Computed values

rVV10 gives a neutral lattice vacancy (V_I) (site 2 of 2) in orthorhombic iodine (I) (Cmcm, no. 63) (supercell size: 32 atoms, reference: pure elements) (remark: doubtful: it relaxed to a cell whose proportions differ from the given one's by over 8%) an energy of formation of 0.93 eV. hybrid DFT (HSE06) predicts that a neutral Ni interstitial in Zr2TiPd2Ni2As4 (P1) (33-atom cell, from the pure elements) (remark: doubtful: it includes the strain energy of another functional's geometry) has an energy of formation of -0.02 eV. DFT-PBEsol gives a neutral K-on-Au antisite in K5AuBi2 (R-3m) (32-atom cell, from the pure elements) an energy of formation of 1.30 eV. DFT-PBEsol gives neutral antisite boron on the aluminum sublattice (B_Al) in orthorhombic AlBNP (Pmc2₁, no. 26) (supercell size: 64 atoms, reference: pure elements) (remark: doubtful: the cell isn't fully relaxed) an energy of formation of 1.63 eV. OFR2 predicts that the neutral zinc vacancy (V_Zn) (site 3 of 5) in monoclinic MgZn₅S₂Se₄ (Cm, no. 8) (supercell size: 24 atoms, reference: pure elements) (remark: doubtful: it includes the strain energy of another functional's geometry) has an energy of formation of 3.96 eV. vdW-DF2 gives the neutral tellurium vacancy (Vac_Te) in tetragonal V₃Te₂ (I4/mmm, no. 139) (Te-rich limit, 25-atom supercell) (remark: doubtful: it includes the strain energy of another functional's geometry) an energy of formation of -0.83 eV. rVV10 gives the neutral gallium vacancy (V_Ga) (site 3 of 8) in triclinic ordered GaSe₀.₃₇₅S₀.₆₂₅ (P1, no. 1) (supercell size: 32 atoms, reference: pure elements) (remark: doubtful) an energy of formation of 2.35 eV. hybrid DFT (HSE06) gives the neutral lanthanum vacancy (V_La) in rhombohedral LuLaO₂ (R-3m, no. 166) (supercell size: 28 atoms, reference: pure elements) (remark: doubtful: it includes the strain energy of another functional's geometry) an energy of formation of 0.92 eV. hybrid DFT (HSE06) predicts that the neutral aluminum vacancy (V_Al) in orthorhombic Zr₃AlO (Cmcm, no. 63) (supercell size: 30 atoms, reference: pure elements) (remark: doubtful: it includes the strain energy of another functional's geometry) has an energy of formation of 2.97 eV. DFT (r2SCAN) gives a neutral C vacancy (next to 3 Cr and 3 Ti) in Ti2V2CrC5 (R3m) (40-atom cell, from the pure elements) (remark: doubtful) an energy of formation of 0.47 eV. r2SCAN-L gives the neutral molybdenum vacancy (V_Mo) (site 4 of 5) in monoclinic TaMo₇N₈ (Cm, no. 8) (supercell size: 32 atoms, reference: pure elements) (remark: doubtful: it includes the strain energy of another functional's geometry) an energy of formation of 0.76 eV. SevenNet-0 (machine-learned potential) gives neutral antisite hafnium on the zinc sublattice (Hf_Zn) (site 1 of 4) in trigonal ordered Hf₀.₂₅Ti₀.₇₅Zn₂ (P3m1, no. 156) (supercell size: 36 atoms, reference: pure elements) an energy of formation of 0.91 eV. r2SCAN+rVV10 predicts that neutral antisite nickel on the manganese sublattice (Ni_Mn) in monoclinic Ac₂MnNiO₆ (C2/m, no. 12) (supercell size: 40 atoms, reference: pure elements) has an energy of formation of 3.68 eV. hybrid DFT (HSE06) gives the neutral fluorine vacancy (V_F) (2-fold site) in tetragonal Rb₂KPdF₆ (I4/m, no. 87) (supercell size: 30 atoms, reference: pure elements) (remark: doubtful: it includes the strain energy of another functional's geometry) an energy of formation of 1.95 eV. DFT (r2SCAN) predicts that the neutral boron vacancy (V_B) in cubic BaYB₁₂ (Fm-3m, no. 225) (supercell size: 56 atoms, reference: pure elements) has an energy of formation of 4.00 eV. AM05 predicts that neutral antisite niobium on the tantalum sublattice (Nb_Ta) in tetragonal ordered SrTa₀.₅Nb₀.₅O₃ (P4/mmm, no. 123) (supercell size: 40 atoms, reference: pure elements) (remark: doubtful: it includes the strain energy of another functional's geometry) has an energy of formation of 0.60 eV. DFT-PBEsol predicts that the neutral yttrium vacancy (V_Y) in rhombohedral Y₂Rh₃Cu (R-3m, no. 166) (supercell size: 24 atoms, reference: pure elements) has an energy of formation of 2.38 eV. DFT-PBEsol predicts that the neutral platinum vacancy (V_Pt) (9-fold site) in triclinic Pt₂GeSi₂ (P-1, no. 2) (supercell size: 30 atoms, reference: pure elements) has an energy of formation of 2.60 eV. DFT (LDA) gives the neutral zirconium vacancy (V_Zr) (site 2 of 2) in hexagonal ScHfZr₆ (P-6m2, no. 187) (supercell size: 24 atoms, reference: pure elements) (remark: doubtful: it includes the strain energy of another functional's geometry) an energy of formation of 2.82 eV. HSE06+D3(BJ) predicts that neutral copper at an interstitial site (Cuᵢ) in monoclinic ordered HfSe₁.₅Te₀.₅ (Cm, no. 8) (supercell size: 36 atoms, reference: pure elements) (remark: doubtful: it includes the strain energy of another functional's geometry) has an energy of formation of 0.53 eV. r2SCAN+SOC gives the neutral iridium vacancy (V_Ir) in orthorhombic SrIrIn₂Ga₂ (Pmma, no. 51) (supercell size: 24 atoms, reference: pure elements) (remark: doubtful: it includes the strain energy of another functional's geometry) an energy of formation of 2.05 eV. PET-OMat-S (machine-learned potential) predicts that neutral antisite boron on the arsenic sublattice (B_As) (next to 2 Ga and 2 In) in tetragonal InGa₄BAs₆ (P-4m2, no. 115) (supercell size: 24 atoms, reference: pure elements) has an energy of formation of 2.37 eV. SevenNet-0 (machine-learned potential) gives the neutral aluminum vacancy (V_Al) (site 1 of 2) in orthorhombic UNi₂Al₃ (Cmmm, no. 65) (supercell size: 36 atoms, reference: pure elements) an energy of formation of 1.67 eV. DFT-PBEsol predicts that neutral oxygen at an interstitial site (Oᵢ) in rhombohedral Zr₂ZnGa₃ (R-3m, no. 166) (supercell size: 24 atoms, reference: pure elements) has an energy of formation of -1.71 eV.